- Cs2SrMgBi2 in P21/m: r2SCAN+rVV10 magnetic moment 0.00 μ_B/atom